DFT results

r2SCAN meta-GGA predicts that Ba2 Ca1 Sr6(100) in C2/m (12.6 Å film) has an electron work function of 2.5 eV. GGA-PBEsol gives Ba1 Mg1 S2 in Pmmn a lowest ω_opt(Γ) (< 0 if imaginary) of 56.56 1/cm. GGA-PBEsol gives SrAuIn in Pnma an electronic DOS in a window of about ±0.4 eV centered on the Fermi energy of 0.497 states/eV per atom. TM gives the Sn_Ag (q = 0) defect in Ag2 Mg1 Sn1 in P4/mmm (32-atom cell, from the pure elements) (remark: doubtful: it includes the strain energy of another functional's geometry) an E_form of 0.3 eV.